According to r2SCAN+D3(BJ), CuAu-ordered Ga2AsSb [No. 115] has an incompressibility of 64 GPa.